Simulation summary

crystal & symmetry & case & theory & remark & calculated direct band gap [eV] \\
\hline
ordered SnPbS₀.₅Se₁.₅ & P3m1, trigonal & at 3 GPa & evGW0@r2SCAN & - & 0.711 \\
BeHgSnSe4 & I-4 & - & r2SCAN & - & 1.044 \\
Se6 Te1 Ti2 & C2/m, monoclinic & - & HSE06 & - & 0.691 \\
ordered CsHgBrI₁.₅Cl₀.₅ & Pm, monoclinic & - & HSE06 & doubtful: it relaxed to a cell whose proportions differ from the given one's by over 8% & 3.445 \\